Computed values

Fe2OF3 (Imma) was studied in r2SCAN+U, where its magnetic moment per atom equals 0.17 μ_B/atom. Within r2SCAN meta-GGA, tetragonal MgSc2GeC (P4/mmm, #123) is found to have a formation enthalpy of -0.66 eV/atom. Within r2SCAN meta-GGA, Sc2SiO5 (I41/amd) is found to have an electron eff. mass (ab plane) of 0.83 mₑ and an electron effective mass along c of 0.81 mₑ. wilhelmkleinite (ZnFe2As2O10H2) was studied in r2SCAN+U, where its ΔE_hull equals 0.0 meV/atom and its density equals 4.32 g/cc. Within r2SCAN+rVV10 shifted to the HSE06 gap, trigonal Lu3SCl7 (P3m1, #156) is found to have a n(0) of 1.85, a high-frequency dielectric constant ε_∞ of 3.43, a n at 589 nm of 1.89, a zero-frequency electronic birefringence Δn(0) of 0.062, an optical anisotropy Δn (589 nm) of 0.069 and a V_d of 33. rhombohedral AlZn2La4 (R-3m, #166) was studied in r2SCAN meta-GGA, where its DOS at the Fermi level equals 0.75 per eV per atom. orthorhombic Al2Cu2Sr3 (Pbcm, #57) was studied in r2SCAN meta-GGA, where its Sr 4d projected DOS at the Fermi level (states/eV per Sr atom) equals 0.54, its Cu 3d projected DOS at the Fermi level (states/eV per Cu atom) equals 0.11 and its Al 3p projected DOS at the Fermi level (states/eV per Al atom) equals 0.82. monoclinic Cu3Se2O6I2 (C2/m, #12) was studied in r2SCAN+U+rVV10, where its magnetic moment per atom equals 0.00 μ_B/atom. Hf2ZrInC (P4/mmm) was studied in r2SCAN meta-GGA, where its total DOS at the Fermi energy calculated with SOC equals 0.48 per eV per atom. tetragonal SnSr2As2 (P4/mbm, #127) was studied in r2SCAN+rVV10, where its main component V_zz of the EFG tensor at As equals -23.1 ×10²¹ V/m², its (V_xx − V_yy)/V_zz at the As site equals 0.72, its unsigned quadrupole coupling constant (QCC) of As equals 174 MHz and its position of the highest-frequency peak in the arsenic NQR spectrum equals 93.9 MHz. Within r2SCAN+U, monoclinic NpMgCa2O6 (P21/c, #14) is found to have a depth of the opposite-spin VBM below the overall VBM of 0.02 eV and a width of the fully spin-polarized energy window above the CBM of 0.12 eV. rhombohedral SnCaF6 (R-3, #148) was studied in HSE06 hybrid DFT, where its theoretical VBM–CBM gap equals 8.15 eV. Ni5RhSe8 (F-43m) was studied in r2SCAN meta-GGA, where its shear modulus equals 35.1 GPa, its Young's modulus E equals 93.9 GPa, its Poisson's ratio ν equals 0.34, its density equals 6.83 g/cc, its bulk modulus (K) equals 97.3 GPa and its elastic anisotropy index Aᵁ equals 0.00. Within r2SCAN meta-GGA, AlB12C2 (Cm) is found to have a closest B–C contact distance of 1.55 angstrom, a smallest boron–boron separation d_min of 1.72 angstrom and a closest Al–C contact distance of 1.90 angstrom. Y2Au2Al3 (C2/m) was studied in r2SCAN meta-GGA, where its elastic constant C11 equals 177 GPa, its elastic constant C12 equals 73.0 GPa, its elastic constant C13 equals 52.1 GPa, its elastic constant C22 equals 176 GPa, its elastic constant C23 equals 76.5 GPa and its elastic constant C33 equals 165 GPa. orthorhombic Pu2AgRbSe4 (Cmcm, #63) was studied in r2SCAN+rVV10, where its closest Ag–Se contact distance equals 2.61 angstrom, its closest Pu–Se contact distance equals 2.92 angstrom and its closest Rb–Se contact distance equals 3.30 angstrom. Within HSE06 hybrid DFT, CuC32N8Cl16 (C2/m) is found to have a theoretical VBM–CBM gap of 1.18 eV. monoclinic Ca6Ge2NS (P21/c, #14) was studied in r2SCAN+rVV10, where its average Bader volume of Ca equals 15.2 Å^3, its average Bader volume of Ge equals 51.8 Å^3, its average Bader volume of N equals 20.6 Å^3 and its average Bader volume of S equals 31.4 Å^3. orthorhombic Zn5Ni6Y3 (Immm, #71) was studied in r2SCAN meta-GGA, where its interband ε_2 at 0.5 eV equals 99, its interband ε_2 at 0.75 eV equals 54, its interband ε_2 at 1 eV equals 36, its interband ε_2 at 1.25 eV equals 29, its interband ε_2 at 1.5 eV equals 25 and its interband ε_2 at 2 eV equals 18. tetragonal InRuTi2 (P4/mmm, #123) was studied in r2SCAN meta-GGA, where its ρλ along the worst axis equals 15.0 ×10⁻¹⁶ Ω m². orthorhombic IrNi14Ge (Amm2, #38) was studied in r2SCAN meta-GGA, where its site-resolved magnetic moment (Ir) equals 0.36 Bohr magnetons. Within r2SCAN meta-GGA, monoclinic GaRuY4 (C2/c, #15) is found to have a ρλ along the worst axis of 39.0 ×10⁻¹⁶ Ω m² and a current spin polarisation P of -11 %. Within r2SCAN meta-GGA, TiPt6Zn5 (C2/m) is found to have a reflectivity (450 nm) of 56 %, a reflectivity (550 nm) of 57 %, a reflectivity (633 nm) of 54 % and a reflectivity (650 nm) of 54 %. Within r2SCAN+rVV10 shifted to the HSE06 gap, monoclinic GeSb (C2/m, #12) is found to have a n(0) of 4.57, a high-frequency dielectric constant ε_∞ of 20.9, a n at 589 nm of 4.94, a zero-frequency electronic birefringence Δn(0) of 0.121, an optical anisotropy Δn (589 nm) of 0.174 and a direct absorption onset at α = 1 μm⁻¹ of 0.64 eV.